HSE06 gives Cr3MoNbC2 (space group No. 8) a calculated bandgap of 0.00 eV. HISS gives a substitutional Pd impurity at the Bi site (site 2 of 2) in Bi2SrO4 (space group No. 12) (12.5% Pd doping) (remark: doubtful) a calculated widest DOS gap near the Fermi level E_F of 2.459 eV. HSE06 predicts that a neutral Se antisite on the Te site (next to 2 Mg and 2 Zn) in Zn3MgSeTe3 (space group No. 8) (relative to the pure elements, supercell of 32 atoms) (remark: doubtful: it includes the strain energy of another functional's geometry) has a formation energy E_f of -0.76 eV. PBEsol gives a substitutional As impurity at the S site in GaBiO2S (space group No. 99) (1 in every 6 substituted) a substitution energy of 2.55 eV. r2SCAN gives In2Hf6N(0001) (space group No. 164) (thickness t = 10.2 Å) a nearest-neighbor distance averaged over all atoms of 2.418 Å, a z_max − z_min of the slab's atomic positions of 7.994 Å and a minimum nearest-neighbour distance of 2.202 Å. HSE06 gives a neutral Mg vacancy (site 2 of 2) in AuMg2 (space group No. 62) (cell size N_atoms = 24) a density of states within about 0.4 eV of the Fermi energy of 0.294 states/eV per atom. vdW-DF2 predicts that Sn2Au(001) (space group No. 15) (thickness t = 8.6 Å) has an E_vac − E_F of 4.70 eV. PBEsol gives Zn3CdS2Te2 (space group No. 156) a mean atomic volume of 24.9 Å3/atom. HSE06 gives the (010) surface of WMoSiGe3 (space group Cm) (9.8 Å film) a density of states within about 0.2 eV of the Fermi energy of 0.449 states/eV per atom. HSE06 predicts that Ti5Sn3 (space group P63/mcm) has a density of states within about 0.4 eV of the Fermi energy of 0.507 states/eV per atom. LDA predicts that a neutral B vacancy (site 3 of 4) in GaB4P5 (space group No. 160) (cell size N_atoms = 40) has a density of states within about 0.4 eV of the Fermi energy of 0.150 states/eV per atom. HSE06 gives InAg2 (space group No. 141) a calculated bandgap of 0.00 eV. PBEsol predicts that a neutral B vacancy in Y2Pd6B (space group Fm-3m) (36-atom cell, from the pure elements) has a formation energy E_f of -0.49 eV. r2SCAN predicts that CoCr6Mn2 (space group No. 71) (remark: doubtful) has a mean atomic volume of 13.4 Å3/atom. PBEsol gives Zr4NiBi2 (space group I4/mcm) a density of states within about 0.4 eV of the Fermi energy of 1.002 states/eV per atom, a Hill-averaged shear modulus G_H of 42.46 GPa, a Young's modulus E in the Hill approximation of 109.6 GPa, a stiffness matrix element C11 of 140.0 GPa, a stiffness matrix element C12 of 48.05 GPa and a stiffness matrix element C13 of 60.43 GPa. r2SCAN gives AgPdSr2 (space group No. 11) a density of states within about 0.4 eV of the Fermi energy of 0.454 states/eV per atom.